Calculated properties

* Ta<sub>3</sub>Ag<sub>2</sub> [Fmmm, no. 69]: SevenNet-l3i5 (machine-learned potential) bulk modulus K 135 GPa